Calculated properties

TiCu2Au (#216) by r2SCAN => Re(ε) at 633 nm -1.7, ε″(633 nm) 15
ZnGaAlTeSe3 (P1) by HSE06 => calculated smallest direct gap 2.62 eV, calculated band gap with SOC 2.49 eV, calculated minimum direct band gap with spin-orbit coupling 2.49 eV
KSrMoCl6 (#163) by r²SCAN+U+rVV10 => density of states effective mass for electrons 14 m_0, 300 K effective density of conduction-band states NC 1.3e+21 per cm³, spacing of the two lowest conduction bands in the spin channel of the CBM 0.00 eV, separation between the spin-up and spin-down conduction band minima 0.40 eV, hole effective mass mh* 5.9 m_0, density of states effective mass of holes 8.7 m_0
C18H16N2 (P21/c) by r²SCAN+rVV10 => ΔHf -0.02 eV atom⁻¹
Cr2Se2ICl (#25) by r²SCAN+rVV10 shifted to the HSE06 gap => real part of the refractive index for E ∥ a at 589 nm 3.27, refractive index along the b axis at 589 nm 2.24, refractive index at 589 nm for light polarized along c 3.00
BiTeSe4 (#10) by r²SCAN+rVV10 => Se 4p electron count per atom (filled states) 4.4, EF-referenced center of mass of the occupied Se 4p partial DOS -2.34 eV
C8H20N6S2 (Cc) by r²SCAN+rVV10 => energy spacing of the two uppermost valence bands 0.00 eV
Ca3AlTi2Si3O14F (#2) by r²SCAN + SOC => valence-band spin splitting 0.00 meV, VB spin-splitting coefficient α 0.00 eV Å, spin splitting ΔCB 0.00 meV, linear spin-splitting coefficient of the conduction band 0.00 eV Å
Sc2PdGa (#51) by r2SCAN => Ga 4p electron count per atom (filled states) 2.6, EF-referenced center of mass of the occupied Ga 4p partial DOS -2.44 eV
Ni3IrB2 (C2/m) by r2SCAN => worst-axis ρ0λ 22.3 ×10⁻¹⁶ Ω m²
Y3ONS2 (#12) by r2SCAN => average Bader charge of Y 2.06 e, average Bader charge of O -1.44 e, average Bader charge of N -1.86 e, average Bader charge of S -1.45 e
Mg2Pt3Cu (#65) by r2SCAN => bulk modulus B 160 GPa
MnP-type iron arsenide (#62) by r2SCAN (remark: metallic, and in good metals electrons carry most of the heat) => bulk-to-shear modulus ratio 1.08, longitudinal elastic wave velocity (vl) 5.22 km s⁻¹, transverse sound velocity 3.36 km s⁻¹, average sound speed v_avg 3.68 km s⁻¹, Debye temperature θD 455 K, minimum lattice thermal conductivity 1.1 W/m-K
Ca3Co2H12 (P-3m1) by r²SCAN + SOC => r2SCAN Eg w/ SOC 2.63 eV
C26H39Cl2N2O4Y (#5) by r²SCAN+rVV10 => C44 3.6 GPa, C55 6.4 GPa, C66 4.8 GPa, C15 -1.9 GPa, C25 1.6 GPa, C35 -1.4 GPa
ZrI2Cl (#38) by r²SCAN+rVV10 => effective hole mass parallel to a 0.11 m_0, hole effective mass along the c axis 8.2 m_0, hole effective mass along b 19 m_0